DFT results

With r2SCAN meta-GGA, we obtain for Pd5CdP [P4/mmm] a formation energy per atom of -0.49 eV/atom.
With r2SCAN+rVV10, we obtain for NpTe [Pm-3m] a formation energy per atom of -1.22 eV/atom.
With r2SCAN meta-GGA, we obtain for NpBi2 [P2_1/m, no. 11] a formation energy per atom of -0.51 eV/atom.
Calculations on LaPt [Cmcm, no. 63] with r2SCAN+rVV10 yield a formation energy per atom of -1.24 eV/atom. In experiments on it, the formation enthalpy is -199 kJ/mol (298 K, high temperature calorimetry).
Calculations on Rh2PbGe [Pmmn] with r2SCAN meta-GGA yield a formation energy per atom of -0.40 eV/atom.
Calculations on CsSr2Nb3O10 [P4/mmm, no. 123] with r2SCAN meta-GGA yield a formation energy per atom of -3.07 eV/atom.
With r2SCAN+rVV10, we obtain for K2TiS3 [C2/c, no. 15] a formation energy per atom of -1.60 eV/atom.
Calculations on LiPt2Ga [Fm-3m, no. 225] with DFT (PBE) yield a formation energy per atom of -0.71 eV/atom.